Simulation summary

TaMoS4 (space group P-6m2), Cl substituting for S (next to 3 Ta), under -1% of biaxial strain in the (0001) plane, 6.25% Cl; rSCAN; density of states within about 0.4 eV of the Fermi level 0.236 states/eV per atom
YNi5 (space group P6/mmm); DFT-LDA; density of states within about 0.4 eV of the Fermi level 1.249 states/eV per atom; spin polarisation near the Fermi level -5.62 %; largest spin moment on one atom 0.077 μB
Ge3Si3N8 (space group Pm), neutral Si vacancy (site 2 of 3), 28-atom cell, from the pure elements; r²SCAN (remark: doubtful: it includes the strain energy of another functional's geometry); formation energy 11.56 eV
MnP-type nickel monosilicide (space group Pnma, orthorhombic), (100)-oriented surface, 12.8 Å thick layer; GGA-PBE; density of states within about 0.2 eV of the Fermi level 0.465 states/eV per atom
rock-salt protactinium nitride, neutral N vacancy, 32-atom supercell; r²SCAN; density of states within about 0.4 eV of the Fermi level 0.780 states/eV per atom
InGaTe2 (space group P63mc), sheet, 1 layer; DFT-LDA; calculated smallest direct gap 1.281 eV
LaNbN2Cl2 (space group R3m); PET-OMat-S+D3(BJ) (machine-learned potential); volume 18.9 Å³ per atom
Li6AgZn (space group R-3m, rhombohedral), neutral interstitial Li, 32-atom supercell; PW91; density of states within about 0.4 eV of the Fermi level 0.399 states/eV per atom
MoSeTe (space group Pmn21, orthorhombic), two-dimensional crystal, 2 monolayers; HSEsol; calculated band gap 0.29 eV
ordered Hf0.75Ti0.25N (space group Pmm2, orthorhombic), neutral Hf vacancy (site 1 of 3), 32-atom supercell; GGA-PBE; mean outward shift of the defect site's first shell of neighbours 0.082 Å; largest shift of a host atom 0.098 Å
ordered Hf0.8Ti0.2N (space group R-3m, rhombohedral); PET-OMat-S (machine-learned potential); elastic constant C44 171.0 GPa; Poisson's ratio (Hill average) 0.259
Cu3Sn (space group P63/mmc, hexagonal), (0001)-oriented surface, 8.6 Å thick layer; GGA-PBE; work function 4.41 eV